{"compound": "short-circuited VN(111)/HfO2(001)/VN(111) capacitor with a polar Pca2_1 film and N-terminated electrodes", "system": "8 cation planes thick, rock-salt VN strained to fit the film, abrupt single-domain model, polarization counted from cubic fluorite", "method": "spin-polarized r2SCAN+rVV10 on geometries relaxed without spin", "remark": "the same calculation in HSE06 missed its lab check; an electrode reconstructed", "Schottky barrier for holes ΦBp (P toward the contact) [eV]": 0.56}